compound & symmetry & functional & result \\
\hline
K₃Fe₂O₃(PO₄) & #8 & DFT-PBE & formation energy per atom -1.79 eV per atom \\
BaCo4Se4 & I4/m & DFT-r2SCAN & atomic volume 20.2 A^3/atom \\
TiH & #225 & DFT-r2SCAN & incompressibility 148 GPa; G-modulus 45 GPa; Young's modulus of elasticity 123 GPa \\
TlAgW2O8 & P2 & DFT-HSE06 & calculated Eg^dir 1.88 eV \\
CsLiWO4 & F-43m & r2SCAN+rVV10 & atomic volume 21.1 A^3/atom \\
LiCuMnS₂ & #24 & DFT-r2SCAN & maximum magnetic moment on an individual atom 4.06 μ_B; magnetisation μ0M 0.00 T; energy by which FM order is favored over the best competing order -140 meV per magnetic atom \\
Na₅AgSb₂ & #166 & r2SCAN+rVV10 & density ρ 3.55 g/cm³; energy of cohesion 2.26 eV per atom \\
K₂CaSc₂S₅ & #11 & r2SCAN+rVV10 & net spin moment 0.00 μB per atom \\
YAuTl & #189 & DFT-r2SCAN & density ρ 11.62 g/cm³; decomposition energy (negative if stable) 13 meV/atom; energy of cohesion 3.88 eV per atom; N(EF) 0.33 per eV per atom \\
FeO2 & I-42d & DFT-r2SCAN & maximum magnetic moment on an individual atom 2.62 μ_B; magnetisation μ0M 0.00 T; magnitude of the spin polarisation P at the Fermi energy 0.0 %; energy by which FM order is favored over the best competing order -259 meV per magnetic atom \\
Pd₂PtS₆ & #14 & DFT-HSE06 & calculated Eg^dir 2.01 eV \\
Zr₃Pt₂ & #136 & DFT-r2SCAN & formation energy per atom -0.93 eV per atom \\